DFT results

| formula | symmetry | case | functional | Bader charge of the Fe atom (defect charge +1) [e] | Bader charge of the Fe atom (defect charge 0) [e] | Bader charge of the Fe atom (defect charge -1) [e] |
|---|---|---|---|---|---|---|
| 2H-MoTe2 | P63/mmc | interstitial Fe | r²SCAN+rVV10 | 0.22 | 0.18 | 0.19 |